{"compound": "half-Heusler PdZrGe", "system": "(110)-oriented surface, d_slab = 8.6 Å", "method": "HSE06 hybrid DFT", "theoretical band gap Eg [eV]": 0.40}
{"compound": "Pb3Co8Mn4Sb", "space_group": "Pm-3m", "method": "PBEsol+DMFT", "theoretical band gap Eg [eV]": 0.00}